Calculated properties

Compound & Symmetry & System & Functional & Remark & Surface energy γ [J/m^2] \\
\hline
Ni$_2$PtSc$_3$ & P4/mmm & (110) surface, 9.0 Å slab & HSE06 & doubtful: it includes the strain energy of another functional's geometry & 1.26 \\
AgTeSe4 & P2/c & (110) surface, 11.9 Å film & WC & doubtful: it includes the strain energy of another functional's geometry & 0.13 \\